Calculated properties

Within HSEsol, PbZrO4 [I41/a] is found to have a computed smallest valence-to-conduction band separation at the same k-point of 3.25 eV, a mass density of 8.56 g/cm3 and a ΔE vs. competing phases of 46 meV atom⁻¹.
Within Boltzmann equation in r2SCAN+rVV10, TlBr2 [Pnna] is found to have an average phonon linewidth-to-frequency ratio at 300 K from the Boltzmann transport equation with r2SCAN of 16.04 %.
ZnSc2O4 [Fd-3m] was studied in r²SCAN, where its mass density equals 4.38 g/cm3, its ΔE vs. competing phases equals 41 meV atom⁻¹ and its cohesive energy (E_coh) equals 6.17 eV per atom.
Within r2SCAN+rVV10, NaAsTe2 [R-3m, rhombohedral] is found to have a net magnetic moment μ of 0.00 Bohr magnetons per atom.
Within r²SCAN, the (10-10) surface of Mg6IrTl2 [P-62m] is found to have a γ_surf of 0.69 J/m2.
Within r2SCAN+U, with independent particles, α-MnMoO4 (gap: own, wavelength: 193, period: 100, width: 30, height: 150) is found to have a real part of the film's complex refractive index at 193 nm of 1.79 and an extinction coefficient k of the film at 193 nm of 1.03.
Within r2SCAN, for the best-conducting or the mean polarisation, PdTe5 [P2/m, monoclinic] (remark: above a zero of ε1 at 6.33 eV that is too damped to count) is found to have an energy of the lowest-lying plasmon mode for the most conducting or the mean polarization of 17.76 eV.
Within r2SCAN+rVV10, ZnInAsTe [R3m] is found to have a r2SCAN Boltzmann-transport lattice thermal conductivity κ_l along the best-conducting direction at 300 K of 13.14 W/(m K).
Within r²SCAN, CaPdBN [P4/nmm, tetragonal] is found to have a computed E_g of 0.00 eV.
Within r2SCAN, with independent particles, MnB4 [Pnnm] is found to have a real part of the film's complex refractive index at 365 nm of 3.48.
Within vdW-DF-cx, SrSn2P2 [R-3m, rhombohedral] is found to have a mass density of 5.03 g/cm3, a ΔE vs. competing phases of -46 meV atom⁻¹ and a total density of states (TDOS) at E_F of 0.04 per eV per atom.
Within r2SCAN+rVV10, HgCd2S3 [Cmc21, orthorhombic] is found to have a formation energy per atom of -0.59 eV per atom.
SrMo2O4(AsO4)2 [P21/c, monoclinic] was studied in r²SCAN, where its r2SCAN Boltzmann-transport lattice thermal conductivity κ_l along the best-conducting direction at 300 K equals 2.32 W/(m K).
Within r²SCAN, the (114) surface of HfNi2Si3 [I4/mmm] (no spin) is found to have a γ_surf of 1.87 J/m2.
W3Se5S [C2/m, monoclinic] was studied in r2SCAN+rVV10, where its bulk modulus B equals 53 GPa.
Cu3TaSe3S [R3m, rhombohedral] was studied in r2SCAN+D4, where its shear modulus of elasticity equals 26 GPa and its Young's modulus equals 65 GPa.
FeRh3 [P63/mmc, hexagonal] was studied in r²SCAN, where its bulk modulus B equals 243 GPa.
Nb3W5 [Im-3m, cubic] was studied in r2SCAN, from the optical spectrum, where its Drude plasma energy ħω_p equals 7.58 eV.
Mg7Sn(0001) surface [P-6m2, hexagonal] was studied in r²SCAN, where its γ_surf equals 0.55 J/m2.
Cu2CdSnTe2S2 [Fmm2] was studied in HSE06, where its computed E_g equals 0.63 eV.
Within TASK, chalcopyrite BeSnAs2 is found to have a computed direct–fundamental bandgap difference (TASK) of 0.24 eV.
Within r2SCANh, Sr2AlNbO6 [Fm-3m, cubic] is found to have an electronic contribution to the dielectric constant of 4.06, a frequency of the lowest-lying optic mode at the zone centre of 55 cm⁻¹ and a frequency of the highest optical mode at the Γ point (LO–TO splitting included) of 864 cm⁻¹.
Within r2SCAN+rVV10, Cd3Te2S(100) surface [Cmc21, orthorhombic] is found to have a γ_surf of 0.36 J/m2.
Sr2Si3 [Cmcm, orthorhombic] was studied in r2SCAN, from the Fermi surface, where its directionally averaged Drude plasma energy equals 3.35 eV.
Within phonons alone in r2SCAN, at 300 K, Pd5Te6 [C2/m, monoclinic] is found to have an electron MFP at 300 K from r²SCAN of 2.5 nm.
Hf3ZrC4 [Pm-3m, cubic] was studied in r²SCAN, where its formation energy per atom equals -1.07 eV per atom.
InTe(110) surface [I4/mcm, tetragonal] was studied in PBEsol, where its E_vac − E_F equals 3.94 eV.
As measured, NiTe2O5 (Pnma) has a density of 5.71 g/cm³ (single crystal). Within r2SCANh, NiTe2O5 [Pnma, orthorhombic] is found to have a computed smallest valence-to-conduction band separation at the same k-point of 3.79 eV, a mass density of 5.73 g/cm3 and a ΔE vs. competing phases of 9 meV atom⁻¹.
Ba2ZnAs2 [Ibam] was studied in ensemble Monte Carlo (on r2SCAN's valleys corrected by HSE06), where its average electron transit velocity for the first 50 nm traveled in a 100 kV/cm field equals 0.42 10⁷ cm/s and its drift velocity of electrons in an electric field of 100 kV/cm equals 0.42 10⁷ cm/s.
Within r2SCAN+rVV10, SrGaSn(0001) surface [P63/mmc, hexagonal] is found to have a γ_surf of 0.92 J/m2.
RbAlTi3O8 [Cm] was studied in HSE06, where its computed smallest valence-to-conduction band separation at the same k-point equals 4.29 eV.
Within Meep, on r2SCAN, Bi6NbO12 [R-3, rhombohedral] is found to have a wire-grid PER at 365 nm of 5.3 dB and an optical transmission through the wire-grid polarizer (WGP) at 365 nm of 88 %.